Computed values

Zn3(BO3)2 in P-1 / evGW0 from r2SCAN / least direct gap by evGW0 6.43 eV
SnF4 in I4/mmm / evGW0 from r2SCAN / least direct gap by evGW0 8.47 eV
ordered BeSe0.25S0.75 in P-43m / evGW0 from r2SCAN / least direct gap by evGW0 4.49 eV
K2S in Amm2 / evGW0 from r2SCAN / least direct gap by evGW0 4.45 eV
Li6CdGe3Te2Se4S4 in C2 / evGW0 from r2SCAN / least direct gap by evGW0 3.52 eV
La6Zn2O6Te2Se3 in Imm2 / evGW0 from r2SCAN / least direct gap by evGW0 3.36 eV
Sn6SiO8 in P63mc / evGW0 from r2SCAN / least direct gap by evGW0 3.37 eV
Y7Ni4Sb3Te6 in P31m / evGW0 from r2SCAN / least direct gap by evGW0 1.18 eV
SrCa2Al6C6 in Pnma / evGW0 from r2SCAN / least direct gap by evGW0 2.48 eV
Zn2PBr in I-42d / evGW0 from r2SCAN / least direct gap by evGW0 3.28 eV